Simulation summary

When monoclinic ordered LiIn0.5Al0.5Se0.5S1.5 [Cm, #8] is calculated with r2SCAN+D3(BJ)-ATM, the CBM effective mass is 0.28 m_e.

We ran r²SCAN on MgHgZn2Te4 [I-42m] and found that its CBM effective mass is 0.12 m_e.

When orthorhombic Y3GaInN5 [Imm2, #44] is calculated with r²SCAN, the CBM effective mass is 0.17 m_e.

When hexagonal BaMgOS [P6_3mc, #186] is calculated with PBEsol+U+D4, the CBM effective mass is 0.30 m_e.

We ran r²SCAN on triclinic AlAsS3Se [P1, #1] and found that its CBM effective mass is 0.71 m_e.

We ran PBEsol on rhombohedral Na5LiO6 [R32, #155] and found that its CBM effective mass is 0.61 m_e.

When rhombohedral YFeB2O6 [R-3, #148] is calculated with PBEsol (remark: not the ground state), the CBM effective mass is 2.90 m_e.

When orthorhombic SrPbHf2O6 [Imm2, #44] is calculated with r²SCAN, the CBM effective mass is 0.49 m_e.